First-principles data

Within r2SCAN, BaSr₂FeO₅ (space group Immm) (alternating spin-up and spin-down (110) planes) (remark: doubtful) is found to have an energy difference E − E(FM start) of -55.87 meV per Fe atom.

Within LDA, Fe₆InGaB (space group P6̄) (NSP calculation) (remark: doubtful: it includes the strain energy of another functional's geometry) is found to have an energy difference E − E(FM start) of 104.5 meV per Fe atom.

Sc₂FeZn₄Ge₂ (space group I4/mmm) (NSP calculation) was studied in HSE06 (remark: doubtful: it includes the strain energy of another functional's geometry), where its energy difference E − E(FM start) equals 1765 meV per Fe atom.

Sc₃FeO₆ (space group Cmc2₁) (alternating spin-up and spin-down (001) planes) was studied in WC (remark: doubtful: it includes the strain energy of another functional's geometry), where its energy difference E − E(FM start) equals -26.70 meV per Fe atom.

Within vdW-DF2, FeNbF₆ (space group Fm3̄m) (alternating spin-up and spin-down (001) planes) (remark: doubtful: it includes the strain energy of another functional's geometry) is found to have an energy difference E − E(FM start) of 76.45 meV per Fe atom.

Within r2SCAN, Fe₂Pt₃Al (space group Cmmm) (NSP calculation) (remark: doubtful: it includes the strain energy of another functional's geometry) is found to have an energy difference E − E(FM start) of 1530 meV per Fe atom.

gupeiite (triiron silicide) (NSP calculation) was studied in rev-vdW-DF2 (remark: doubtful: it includes the strain energy of another functional's geometry), where its energy difference E − E(FM start) equals 288.8 meV per Fe atom.

Within mBEEF, FePtF₆ (space group P3̄1c) (NSP calculation) (remark: doubtful: it includes the strain energy of another functional's geometry) is found to have an energy difference E − E(FM start) of 1299 meV per Fe atom.

Fe4GaAl5 (space group P4/mmm) (no spin) was studied in LDA (remark: doubtful: it includes the strain energy of another functional's geometry), where its energy difference E − E(FM start) equals 14.87 meV per Fe atom.

Fe₅Ga₂Al (space group I4/mmm) (NSP calculation) was studied in LDA (remark: doubtful: it includes the strain energy of another functional's geometry), where its energy difference E − E(FM start) equals 76.73 meV per Fe atom.

Zr₅PtFe₄ (space group P4/mmm) (NSP calculation) was studied in LDA (remark: doubtful: it includes the strain energy of another functional's geometry), where its energy difference E − E(FM start) equals -19.61 meV per Fe atom.

Within SCAN, ZrTa₂Fe₃ (space group P4/mmm) (NSP calculation) (remark: doubtful: it includes the strain energy of another functional's geometry) is found to have an energy difference E − E(FM start) of 225.1 meV per Fe atom.

Within r2SCAN, Fe2Pd6Au (space group Fmmm) (spins alternating (110) planes) (remark: doubtful: it includes the strain energy of another functional's geometry) is found to have an energy difference E − E(FM start) of 67.14 meV per Fe atom.

Fe6AlGe (space group P-6m2) (no spin) was studied in optB88-vdW (remark: doubtful: it includes the strain energy of another functional's geometry), where its energy difference E − E(FM start) equals 310.9 meV per Fe atom.

Within HSEsol, Pd₃Fe₇ (space group C2/m) (alternating spin-up and spin-down (010) planes) (remark: doubtful: it includes the strain energy of another functional's geometry) is found to have an energy difference E − E(FM start) of 264.5 meV per Fe atom.

Within BEEF-vdW, LaTa₂Fe₃ (space group P4/mmm) (alternating spin-up and spin-down (110) planes) (remark: doubtful: it includes the strain energy of another functional's geometry) is found to have an energy difference E − E(FM start) of -1.46 meV per Fe atom.

Within MS-B86bl, CaFe₂BiO₆ (space group R3) (alternating spin-up and spin-down (0001) planes) (remark: doubtful: it includes the strain energy of another functional's geometry) is found to have an energy difference E − E(FM start) of 210.5 meV per Fe atom.

Within vdW-DF-cx, Ba₂FeF₆ (space group I4/mmm) (NSP calculation) (remark: doubtful: it includes the strain energy of another functional's geometry) is found to have an energy difference E − E(FM start) of 1352 meV per Fe atom.

Fe2Pd7 (space group Fmmm) (no spin) was studied in BEEF-vdW (remark: doubtful: it includes the strain energy of another functional's geometry), where its energy difference E − E(FM start) equals 1371 meV per Fe atom.

Cs₂FeF₆ (space group P3̄m1) (NSP calculation) was studied in PBEsol (remark: doubtful), where its energy difference E − E(FM start) equals 633.2 meV per Fe atom.

Within WC, Fe₈Au (space group Immm) (NSP calculation) (remark: doubtful: it includes the strain energy of another functional's geometry) is found to have an energy difference E − E(FM start) of 76.96 meV per Fe atom.

Within HSE06, Zr₄FeN₂ (space group Cmcm) (alternating spin-up and spin-down (001) planes) (remark: doubtful: it includes the strain energy of another functional's geometry) is found to have an energy difference E − E(FM start) of 8.04 meV per Fe atom.

CdFeC₂O₆ (space group R3̄) (alternating spin-up and spin-down (101̄0) planes) was studied in PBEsol (remark: doubtful: the cells may be in different spin or electronic states, so their differences needn't come from the stated change), where its energy difference E − E(FM start) equals -31.39 meV per Fe atom.

triiron aluminide (Fe₃Al) (space group I4/mmm) (NSP calculation) was studied in RPA@PBEsol (remark: doubtful: it includes the strain energy of another functional's geometry), where its energy difference E − E(FM start) equals 338.0 meV per Fe atom.